With ωB97X-D3(BJ), we obtain for the first-order saddle point on the gas-phase ligand-exchange pathway from HfI4 + GeH4 to HfHI3 + GeH3I (via the spin-singlet route) a breaking Hf–I bond length of 2.87 Å, a bond order (Mayer) of the Hf–I bond undergoing cleavage of 0.62, a breaking Ge–H bond length of 1.81 Å, a bond order (Mayer) of the Ge–H bond undergoing cleavage of 0.37, a bond-forming Hf···H distance of 1.92 Å and a MBO(Hf···H) for the bond being formed of 0.50.